First-principles data

r²SCAN0 predicts that Ba3SiO5 (Pa-3) has a net spin moment of 0.00 μ_B/atom. HSE06 gives Be5Si2N6 (C2/c) a net spin moment of 0.00 μ_B/atom. r2SCAN gives hexagonal Li11O6 (#194) (remark: the magnetic order is undecided) a net spin moment of 0.06 μ_B/atom. r²SCAN+rVV10 gives monoclinic Dy4S7Sc (#12) (remark: 4f moments left out) a net spin moment of 0.00 μ_B/atom.